First-principles data

The (110) surface of Co4Pt (I4/m) (8.0 Å film) was studied in hybrid DFT (HSE06), where its theoretical Eg equals 0.00 eV.

Substitutional Cd on the Sn site (CdSn) (5-fold site) in Ba2Ag4InSn3 (C222) (1 in 9) was studied in hybrid DFT (HSE06), where its ΔE_sub equals 0.37 eV.